{"formula": "monoclinic Ca7Mg2N6", "sg": "#12", "xc": "r2SCAN meta-GGA", "rms displacement along one axis at 0 K (Ca) [Å]": 0.051, "rms displacement along one axis at 0 K (Mg) [Å]": 0.052, "rms displacement along one axis at 0 K (N) [Å]": 0.062}
{"formula": "cubic Pt3Ga7", "sg": "#229", "xc": "r2SCAN meta-GGA", "rms displacement along one axis at 0 K (Pt) [Å]": 0.030, "rms displacement along one axis at 0 K (Ga) [Å]": 0.045}
{"formula": "cubic Na8HfSb4", "sg": "#227", "xc": "r2SCAN+rVV10", "rms displacement along one axis at 0 K (Na) [Å]": 0.079, "rms displacement along one axis at 0 K (Hf) [Å]": 0.034, "rms displacement along one axis at 0 K (Sb) [Å]": 0.043}
{"formula": "orthorhombic rhodium silicide", "xc": "r2SCAN meta-GGA", "rms displacement along one axis at 0 K (Rh) [Å]": 0.033, "rms displacement along one axis at 0 K (Si) [Å]": 0.045}
{"formula": "orthorhombic BiSbTe", "sg": "#62", "xc": "r2SCAN+rVV10", "rms displacement along one axis at 0 K (Bi) [Å]": 0.039, "rms displacement along one axis at 0 K (Sb) [Å]": 0.043, "rms displacement along one axis at 0 K (Te) [Å]": 0.043}
{"formula": "tetragonal AgPN2", "sg": "#122", "xc": "r2SCAN meta-GGA", "rms displacement along one axis at 0 K (Ag) [Å]": 0.041, "rms displacement along one axis at 0 K (P) [Å]": 0.037, "rms displacement along one axis at 0 K (N) [Å]": 0.051}
{"formula": "orthorhombic YCoGe2", "sg": "#63", "xc": "r2SCAN meta-GGA", "rms displacement along one axis at 0 K (Y) [Å]": 0.040, "rms displacement along one axis at 0 K (Co) [Å]": 0.041, "rms displacement along one axis at 0 K (Ge) [Å]": 0.041}
{"formula": "rhombohedral Cu2MnCr3Se8", "sg": "#166", "xc": "r2SCAN meta-GGA", "rms displacement along one axis at 0 K (Cu) [Å]": 0.047, "rms displacement along one axis at 0 K (Mn) [Å]": 0.043, "rms displacement along one axis at 0 K (Cr) [Å]": 0.043, "rms displacement along one axis at 0 K (Se) [Å]": 0.040}